Simulation summary

[r2SCAN meta-GGA] SnGeO3 in R-3: DOS effective mass of electrons mde = 3.62 mₑ, electron effective mass in the lightest direction = 0.77 mₑ, maximum directional electron effective mass = 2.73 mₑ, energy separation to the next conduction band at the CBM = 1.09 eV, hole density-of-states effective mass = 0.65 mₑ, smallest principal effective mass of holes = 0.35 mₑ
[HSE06 hybrid DFT] LiHgB3O6 in P2_1/c, monoclinic: calculated minimum vertical gap between the valence and conduction bands = 5.44 eV, calculated band-gap energy (incl. SOC) = 5.33 eV, density = 4.34 g cm⁻³, ΔE vs. competing phases = 36 meV/atom
[r2SCAN, of the electrons alone] K2PdTe in Cmcm: Δn = 0.830, n = 2.487
[r2SCAN meta-GGA] NaSiB3 in R-3m: formation energy from the elements = -0.15 eV atom⁻¹
[r2SCAN, harmonic] WNiB2 in P21/m: r²SCAN average force constant of nickel = 96 N/m
[r2SCAN+D4] C2Se2Cl4 in C2/m, monoclinic: magnetization M = 0.00 μB per atom
[r2SCAN meta-GGA] Dy3AgGeS7 in P63 (remark: 4f moments left out): magnetization M = 0.00 μB per atom
[r2SCAN+rVV10, averaged at 300 K] ThNBr in P4/nmm, tetragonal: mean hole effective mass mh* = 1.17 mₑ
[r2SCAN meta-GGA] SrAlGe (strontium aluminum germanide) in P-6m2, hexagonal: density = 4.07 g cm⁻³, ΔE vs. competing phases = -2 meV/atom, cohesive energy (E_coh) = 3.65 eV atom⁻¹, DOS(EF) = 0.39 per eV per atom
[r2SCAN, for the best-conducting or the mean polarisation] Ac-Pt compound AcPt2 in Fd-3m, cubic: ħω_p of the lowest plasmon (most conductive polarisation or polarisation average) = 13.02 eV
[PBE0] BPO4 in Pc, monoclinic: calculated E_gap = 9.87 eV
[HSE06 hybrid DFT] Cu2SnS3 in Cc: calculated minimum vertical gap between the valence and conduction bands = 0.59 eV
[HSE06 hybrid DFT] ZnF2 in C2/m: calculated E_gap = 6.31 eV [measured: ZnF2 (P42/mnm): band gap = 7.0 eV]
[r2SCAN+rVV10] Zr2Pb2AsS2 in R-3m, rhombohedral: density = 7.10 g cm⁻³, cohesive energy (E_coh) = 5.01 eV atom⁻¹, DOS(EF) = 0.409 per eV per atom
[HSE06 hybrid DFT] RbLiCrO4 (rubidium lithium chromium oxide) in P31c, trigonal: calculated minimum vertical gap between the valence and conduction bands = 4.50 eV
[PBEsol, harmonic] TlCuThTe3 (thallium copper thorium telluride) in Cmcm, orthorhombic: lowest zone-centre optic phonon wavenumber calculated with PBEsol (negative when imaginary) = 16 cm⁻¹, highest Γ-point phonon frequency without LO-TO splitting (PBEsol) = 163 cm⁻¹, PBEsol-calculated frequency of the lowest-lying cell-doubling phonon (negative for an unstable mode) = -12 cm⁻¹, largest imaginary phonon frequency from PBEsol (shown as negative, 0 if none) = -12 cm⁻¹, maximum phonon frequency (PBEsol) = 175 cm⁻¹
[a learned potential, on a structure that the potential relaxed and DFT didn't] Na5HP2O8 in Pm, monoclinic: V_MLIP (MLIP-relaxed geometry, not DFT-relaxed) = 12.79 Å³ per atom, energy of formation ΔEf from a machine-learned interatomic potential at the geometry optimized with that potential rather than DFT = -2.338 eV atom⁻¹, MLP-predicted formation energy with respect to competing phases for a structure relaxed by the MLP only, without DFT = 42 meV/atom
[isotropic Eliashberg theory in PBEsol] Li-Cu-Be compound LiCu3Be2 in P4/mmm, tetragonal: isotropic Eliashberg Tc = 0.0 K
[r2SCAN meta-GGA] CsGaSe2 (cesium gallium selenide) in C2/c, monoclinic: atomic volume = 35.0 Å³ per atom
[r2SCAN meta-GGA] YbBeF4 (ytterbium beryllium fluoride) in I4_1/a, tetragonal: density = 6.36 g cm⁻³, ΔE vs. competing phases = -20 meV/atom, cohesive energy (E_coh) = 5.34 eV atom⁻¹
[DFT (PBEsol)] Ho2ThMgAs4 (holmium thorium magnesium arsenide) in P4/mmm, tetragonal (remark: 4f levels left out): calculated E_gap = 0.00 eV
[r2SCAN+rVV10] CuCd2I5 in Cmcm: atomic volume = 34.8 Å³ per atom
[G0W0@r2SCAN] CaAl2Se4 in Cccm: calculated G0W0 band gap to which the spectrum is shifted = 4.54 eV, calculated G0W0 band gap = 4.54 eV
[r2SCAN+rVV10] CoSeBr2 in Immm, orthorhombic: atomic volume = 22.7 Å³ per atom